DFT results

(10-10) LaCl3, reaction La* + 3 Cl* + 3 CH3SH(g) → La vacancy + La(SCH3)3(g) + 3 HCl(g) at a top La atom (originally bonded to 8 Cl), 1.96 nm^2 surface supercell | RPBE//r2SCAN+rVV10 (remark: r2SCAN+rVV10 missed its lab check on which materials etch) | overall ΔE per removed atom: 4.89 eV
ScF3(100) (6-fold coordinated site), reaction Sc* + 3 F* + 2 CO(g) → Sc vacancy + ScF3(CO)2(g) at a top Sc atom (originally bonded to 6 F), 1.62 nm^2 surface supercell | HSE06-D3(BJ)//r2SCAN+rVV10 (remark: not checked against measurements; includes a rearrangement of the surface; the vacancy's form may be peculiar to r2SCAN+rVV10) | overall ΔE per removed atom: 4.03 eV
(11-20) surface of α-AlF3, reaction Al* + 3 F* + 3 C2H6(g) → Al vacancy + Al(C2H5)3(g) + 3 HF(g) at a top Al atom (originally bonded to 5 F), 1.39 nm^2 surface supercell | rev-vdW-DF2//r2SCAN+rVV10 (remark: r2SCAN+rVV10 missed its lab check on which materials etch) | overall ΔE per removed atom: 9.51 eV
(111) CaF2, reaction Ca* + 2 F* + 2 Zn(C2H5)2(g) → Ca vacancy + Ca(C2H5)2(g) + 2 ZnF(C2H5)(g) at a top Ca atom (originally bonded to 7 F), 1.52 nm^2 surface supercell | HSE06-D3(BJ)//r2SCAN+rVV10 (remark: r2SCAN+rVV10 missed its lab check on which materials etch) | overall ΔE per removed atom: 9.65 eV
bulk solid phase of NiF2 (P42/mnm), etch reaction NiF2(s) + H2(g) → NiHF(g) + HF(g) | rev-vdW-DF2//r2SCAN+rVV10 (remark: only r2SCAN+rVV10 has a lab check's verdict; a structure isn't fully relaxed) | overall ΔE per removed atom: 3.57 eV
(0001) LaF3, reaction La* + 3 F* + 3 CH3SH(g) → La vacancy + La(SCH3)3(g) + 3 HF(g) at a top La atom (originally bonded to 9 F), 1.33 nm^2 surface supercell | RPBE//r2SCAN+rVV10 (remark: r2SCAN+rVV10 missed its lab check on which materials etch) | overall ΔE per removed atom: 6.05 eV
(-111) HfF4, reaction Hf* + 4 F* + 3 CH3OH(g) → Hf vacancy + HfF(OCH3)3(g) + 3 HF(g) at a top Hf atom (originally bonded to 6 F), 1.78 nm^2 surface supercell | r2SCAN+rVV10 (remark: this method missed its lab check on which materials etch) | overall ΔE per removed atom: 4.27 eV
bulk solid phase of BaF2 (Fm-3m), etch reaction BaF2(s) + 2 CH3OH(g) → Ba(OCH3)2(g) + 2 HF(g) | ωB97M-V//r2SCAN+rVV10 (remark: only r2SCAN+rVV10 has a lab check's verdict) | overall ΔE per removed atom: 5.65 eV
non-crystalline ZrF4, reaction Zr* + 4 F* + H2(g) → Zr vacancy + ZrHF3(g) + HF(g) at a top Zr atom (originally bonded to 6 F), 1.39 nm^2 surface supercell | r2SCAN+rVV10 (remark: this method missed its lab check on which materials etch; one site of one small amorphous model) | overall ΔE per removed atom: 5.23 eV
(10-14) MnCl2, reaction Mn* + 2 Cl* + 2 CH3COOH(g) → Mn vacancy + Mn(CH3COO)2(g) + 2 HCl(g) at a top Mn atom (originally bonded to 5 Cl), 1.58 nm^2 surface supercell | ωB97M-V//r2SCAN+rVV10 (remark: r2SCAN+rVV10 missed its lab check on which materials etch) | overall ΔE per removed atom: 3.35 eV
NiCl2(10-14) with a single NiCl2 unit added, reaction Ni* + 2 Cl* + HNMe2(g) → NiCl(NMe2)(g) + HCl(g) at the added Ni atom (originally bonded to 4 Cl), 1.44 nm^2 surface supercell | rev-vdW-DF2//r2SCAN+rVV10 (remark: r2SCAN+rVV10 missed its lab check on which materials etch; its electronic state is in doubt) | overall ΔE per removed atom: 1.59 eV
5-coordinated surface site of GaF3 (01-12), reaction Ga* + 3 F* + DME(g) → Ga vacancy + GaF3(DME)(g) (DME = 1,2-dimethoxyethane) at a top Ga atom (originally bonded to 5 F), 2.01 nm^2 surface supercell | HSE06-D3(BJ)//r2SCAN+rVV10 (remark: not checked against measurements) | overall ΔE per removed atom: 2.88 eV
δ-ZnCl2(100), reaction Zn* + 2 Cl* + SMe2(g) → Zn vacancy + ZnCl2(SMe2)(g) at a top Zn atom (originally bonded to 4 Cl), 1.82 nm² cell | rev-vdW-DF2//r2SCAN+rVV10 (remark: not checked against measurements) | overall ΔE per removed atom: 1.49 eV
bare hexagonal La2O3(0001), reaction La* + 3 HCl(g) + NH3(g) → La vacancy holding 3 H + LaCl3(NH3)(g) at a top La atom (originally bonded to 6 O), 1.20 nm² cell | r2SCAN+rVV10 (remark: not checked against measurements; the last uptake includes an O atom's return to its site) | overall ΔE per removed atom: -2.28 eV
bulk solid phase of CoO (Fm-3m), etch reaction CoO(s) + 2 Hacnac(g) → Co(acnac)2(g) + H2O(g) (acnac = 4-iminopent-2-en-2-olate) | r2SCAN+rVV10 (remark: another spin state is close in energy) | overall ΔE per removed atom: -0.02 eV
bulk solid phase of TiO2 (I41/amd), etch reaction TiO2(s) + 4 Htfac(g) → Ti(tfac)4(g) + 2 H2O(g) (tfac = trifluoroacetylacetonate) | rev-vdW-DF2//r2SCAN+rVV10 (remark: only r2SCAN+rVV10 has a lab check's verdict) | overall ΔE per removed atom: 0.48 eV